{"compound": "CaInAl2As", "space_group": "P3m1", "method": "PBE", "remark": "doubtful: the cell is unstable against strain in DFT", "elastic stiffness constant C11 [GPa]": 35.05, "elastic stiffness constant C12 [GPa]": 71.76, "elastic stiffness constant C13 [GPa]": 29.52, "elastic stiffness constant C33 [GPa]": 65.71, "elastic stiffness constant C44 [GPa]": 5.17}
{"compound": "Bi2Tl", "space_group": "P6/mmm, hexagonal", "system": "(11-20)-oriented surface, 11.5 Å film", "method": "PBE", "work function φ [eV]": 3.76}
{"compound": "HfGe2", "space_group": "Cmcm", "system": "(001) surface, 7.4 Å film", "method": "LDA", "average distance from each atom to its closest neighbor [Å]": 2.601, "slab thickness d between the centres of the outermost atoms [Å]": 5.774, "minimum nearest-neighbour distance [Å]": 2.515}
{"compound": "Cd2ZnSTe2", "space_group": "Imm2", "method": "r2SCAN", "V/N [Å³ per atom]": 29.4}
{"compound": "Sn4Hf3GeN8", "space_group": "Pm", "method": "mBJ", "electron effective mass [mₑ]": 0.51}
{"compound": "SnSiGeO6", "space_group": "P1, triclinic", "method": "MACE-MPA-0 (machine-learned potential)", "v_t (polycrystal) [km/s]": 2.376, "Debye temperature (elastic) [K]": 315.1}
{"compound": "ReMoNbS6", "space_group": "Cm, monoclinic", "method": "PBE+D3(BJ)", "computed band gap [eV]": 0.50}
{"compound": "NbTa2C3", "space_group": "P-3m1, trigonal", "system": "(10-10)-oriented surface, 10.9 Å film", "method": "PBE", "density of states N(E) averaged over approximately E_F ± 0.2 eV [states/eV per atom]": 0.401}
{"compound": "3R-MoSe2", "space_group": "R3m", "system": "sheet, 4 layers", "method": "PBE+D3(BJ)", "electron effective mass [mₑ]": 0.65}
{"compound": "HgCsSb", "space_group": "P6_3/mmc, hexagonal", "system": "substitutional Ge impurity at the Sb site, 1 in 8", "method": "PBEsol", "remark": "doubtful: the moment doesn't fit the electron count, so bands are partly filled on this k-mesh", "total spin magnetic moment of the cell [μB]": 0.556, "largest atomic spin magnetic moment [μB]": 0.118}
{"compound": "tetragonal HfO2", "system": "substitutional Zr impurity at the Hf site, 1 in 8", "experimental value": "HfO2 (phase not stated): band gap 5.6 eV (approximate, gate dielectric)", "method": "PBEsol", "computed maximum gap around the Fermi energy [eV]": 4.448, "computed E_LUMO − E_HOMO [eV]": 4.448}
{"compound": "CdCl2", "space_group": "R-3m, rhombohedral", "system": "two-dimensional structure, 2 layers", "method": "r²SCAN+D3(BJ)", "IP [eV]": 8.36}
{"compound": "WSSe", "space_group": "R3m, rhombohedral", "system": "two-dimensional structure, 3 layers", "method": "PBE+D3(BJ)", "cleavage energy [J/m²]": 0.65}
{"compound": "Al2InP2As", "space_group": "Imm2, orthorhombic", "system": "substitutional Cd impurity at the In site, 1 in 5", "method": "PBEsol", "lattice parameter along the a axis [Å]": 3.923, "unit-cell parameter b [Å]": 12.07, "c [Å]": 5.740, "average bond length at the dopant site (4 nearest neighbors) [Å]": 2.573, "per-atom volume change ΔV/V_0 [%]": -0.349}
{"compound": "Ti2CaBaO6", "space_group": "P4/mmm, tetragonal", "method": "PBE0", "computed band gap [eV]": 3.95}
{"compound": "Cr2MoGe6", "space_group": "C222, orthorhombic", "system": "(001)-oriented surface, 6.7 Å film", "method": "PBE", "remark": "doubtful", "average distance from each atom to its closest neighbor [Å]": 2.543, "slab thickness d between the centres of the outermost atoms [Å]": 4.765, "minimum nearest-neighbour distance [Å]": 2.424}